Simulation summary

ErPt$_{3}$Ga$_{2}$ (P6$_{3}$/mmc, hexagonal) by DFT (r2SCAN) (remark: 4f moments left out) -> net magnetization 0.00 μB per atom
YO(NO$_{3}$) (C2/m, monoclinic), (001) face by r2SCAN+rVV10 (remark: the crystal distorts in a learned potential) -> ionisation potential from a semi-local functional 8.70 eV, electron affinity at the semilocal level 4.89 eV
Na$_{2}$TeO$_{2}$F$_{4}$ (P4$_{2}$/mnm, tetragonal) by r2SCAN+rVV10 -> formation energy per atom -2.19 eV/atom
CoAu$_{3}$Sb$_{8}$ (R$\bar{3}$, rhombohedral) by DFT (r2SCAN) -> net magnetization 0.00 μB per atom
Mg4Pd3Sb4 (P-43m) by DFT (r2SCAN) -> compression modulus 73 GPa
Cu$_{3}$Sn$_{4}$(100) surface (C2/m, monoclinic), slab: large by DFT (r2SCAN) -> hydrogen adsorption energy calculated with the r²SCAN functional 0.48 eV, adsorption energy of CO calculated with the r²SCAN functional -0.04 eV, E$_{ads}$(H) − E$_{ads}$(CO) (r²SCAN) 0.52 eV
TiPd$_{4}$Zn$_{3}$(001) surface (P2$_{1}$/m, monoclinic) by PET-MAD -> adsorption energy of intact CO$_{2}$ from a machine-learned potential, with geometries optimized by the same potential -0.21 eV
Ce$_{8}$BiTh$_{3}$O$_{24}$ (P3m1, trigonal) by DFT (r2SCAN) (remark: the magnetic order is undecided) -> net magnetization 0.03 μB per atom